Q: What does r2SCAN give for Si substituting for Al (Si_{Al}) (site 4 of 4) in monoclinic Al4GaIn2P7 [#8] (sublattice concentration 1/8)?
A: The lattice parameter a is 17.06 Å, the cell parameter along the b axis is 3.978 Å, the cell parameter along the c axis is 9.612 Å, the ⟨dNN⟩ (dopant site, 4-fold coordination) is 2.298 Å and the volume change per atom is -1.006 %.

Task: estimate the LDA result for orthorhombic ClCsI2Pb [#31] (remark: doubtful: it includes the strain energy of another functional's geometry).
Answer: alloy formation enthalpy from the Pnma parent compounds CsPbI3 and CsPbCl3 14.22 meV/atom

Task: estimate the LDA result for monoclinic In4N6ScY [#12].
Answer: conduction-band effective mass 0.12 m_0

Task: estimate the r2SCAN result for HfFeIrGa [F-43m] (remark: doubtful: the gap is so narrow that the bands may be crossed or inverted).
Answer: theoretical Eg 0.1 eV

Q: What does PBEsol give for Ca substituting for Na (Ca_{Na}) (site 1 of 2) in rhombohedral Cl6Na2SnSr [#146] (sublattice concentration 1/8)?
A: The energy of substitution is 0.0 eV.

Task: estimate the PBEsol result for Y substituting for Ba (Y_{Ba}) in cubic Ba2Ir3O9 [#197] (sublattice concentration 1/4).
Answer: D(E) averaged from about 0.4 eV below to about 0.4 eV above EF 0.651 states/eV per atom

Q: What does r2SCAN+rVV10 give for Hg substituting for Cu (Hg_{Cu}) in tetragonal CoCu2Se4Sn [#121] (sublattice concentration 1/8)?
A: The energy of substitution is 0.7 eV.

Task: estimate the HISS result for a (001) film of Fe4Sn6Y (~9 Å thick, indexed on the ordered crystal's axes, outermost Sn replaced by Pb) (remark: doubtful).
Answer: vacuum work function 4.2 eV

Q: What does HSE06 give for a neutral Sn-on-Sb antisite (site 2 of 3) in Ba2Sn2Sb3 [P-1] (28-atom cell)?
A: The D(E) averaged from about 0.4 eV below to about 0.4 eV above EF is 0.241 states/eV per atom.

Task: estimate the LDA result for a neutral missing Ca atom (v_{Ca}) (4-fold site) in triclinic Ca3Cu8Ga3 [#2] (28-atom cell, μi = μi(pure element)) (remark: doubtful: it includes the strain energy of another functional's geometry).
Answer: formation energy 3.1 eV

Task: estimate the r2SCAN result for Sr4Cu4BiSb3 [Imm2].
Answer: compression modulus 52 GPa

Task: estimate the HSE06 result for Ti2TaNbC4 [Pmmm].
Answer: D(E) averaged from about 0.4 eV below to about 0.4 eV above EF 0.208 states/eV per atom

Task: estimate the LDA result for a neutral missing Bi atom (v_{Bi}) in hexagonal Bi3OSe3 [#176] (28-atom cell, μi = μi(pure element)) (remark: doubtful: it includes the strain energy of another functional's geometry).
Answer: formation energy 0.8 eV

Task: estimate the r2SCAN result for the (001) surface of K2MgH4 [I4/mmm] (20.1 Å film).
Answer: electron affinity (EA) 0.4 eV

Task: estimate the optB88-vdW result for the (110) surface of tetragonal PdRu4Si5 [#123] (8.3 Å thick film) (remark: doubtful: it includes the strain energy of another functional's geometry).
Answer: specific surface energy 1.3 J/m^2

Q: What does r2SCAN give for the (0001) surface of trigonal Rh2Sc3 [#164] (5.5 Å thick film)?
A: The specific surface energy is 1.0 J/m^2.

Q: What does PBEsol give for the (001) surface of orthorhombic Rh2Sn [#62] (8.0 Å thick film)?
A: The D(E) averaged from about 0.2 eV below to about 0.2 eV above EF is 1.080 states/eV per atom.

Q: What does r2SCAN+rVV10 give for neutral antisite Bi on the Te sublattice (Bi_{Te}) (site 3 of 4) in triclinic Bi2MnTe4 [#2] (28-atom cell, μi = μi(pure element)) (remark: not the ground state; doubtful: it includes the strain energy of another functional's geometry)?
A: The formation energy is 1.1 eV.

Q: What does r2SCAN give for the (010) surface of orthorhombic CuFe5Ni6 [#65] (5.3 Å thick film)?
A: The magnetization M is 1.7 μB per atom.

Task: estimate the HSE06 result for Au substituting for Ru in RuRhPt2Al4 [P4mm] (1 in 4).
Answer: D(E) averaged from about 0.4 eV below to about 0.4 eV above EF 0.260 states/eV per atom

Q: What does HSE06 give for the (100) surface of monoclinic AsPtSb [#14] (12.5 Å thick film)?
A: The vacuum work function is 4.9 eV.

Task: estimate the r2SCAN+D4 result for neutral interstitial Li (Li_{i}) in trigonal AcHLiSb [#156] (32-atom cell, μi = μi(pure element)) (remark: doubtful).
Answer: formation energy 1.7 eV

Task: estimate the HSE12s result for Hg substituting for Ga (Hg_{Ga}) (site 2 of 3) in tetragonal Ag3AlGa2Se6 [#82] (sublattice concentration 1/4) (remark: doubtful).
Answer: net μ_spin per cell 0.250 μB and largest single-site spin moment (m_max) 0.032 μB

Q: What does PBEsol give for KHO [P21/c]?
A: The formation energy is -1.4 eV per atom.
As measured, KHO (monoclinic, P21/m) has a formation enthalpy of -424.7 kJ/mol (298.15 K).

Task: estimate the PBEsol result for Ge substituting for Si (Ge_{Si}) in monoclinic AsBe2P3Si2 [#5] (sublattice concentration 1/16) (remark: doubtful: the cell isn't fully relaxed).
Answer: energy of substitution 0.4 eV

Task: estimate the r2SCAN+D3(BJ) result for SnHgSe2 [R3m] (remark: doubtful).
Answer: hole effective mass mh* harmonically averaged over directions 1.234 m_0

Task: estimate the r2SCAN result for the (100) surface of tetragonal GeLaPPd [#129] (12.5 Å thick film).
Answer: average distance from each atom to its closest neighbor 2.504 Å, separation of the film's two opposite outermost atomic planes 10.99 Å and minimum interatomic distance 2.296 Å

Q: What does r2SCAN+D3(BJ) give for Sb substituting for Mo (Sb_{Mo}) (site 3 of 3) in monoclinic Mo3S5Se3Ti [#8] (sublattice concentration 1/6)?
A: The energy of substitution is 3.9 eV.

Task: estimate the r2SCAN+D3(BJ) result for the (11-20) surface of FrYO2 [P63/mmc] (7.1 Å film).
Answer: electron affinity (EA) 0.8 eV

Q: What does LDA give for Si substituting for Li (Si_{Li}) (4-fold site) in anticotunnite Li2O (sublattice concentration 1/32)?
A: The net μ_spin per cell is 1 μB and the largest single-site spin moment (m_max) is 0.172 μB.

Q: What does r2SCAN give for a neutral missing Pd atom (v_{Pd}) (next to 3 Hf, 3 In, 4 Pd and 1 Zr) in hexagonal HfIn2Pd4Zr [#187] (32-atom cell, μi = μi(pure element))?
A: The formation energy is 1.2 eV.

Task: estimate the SCAN result for Pd substituting for Al (Pd_{Al}) in cubic Al12Mn [#204] (sublattice concentration 1/24).
Answer: D(E) averaged from about 0.4 eV below to about 0.4 eV above EF 0.360 states/eV per atom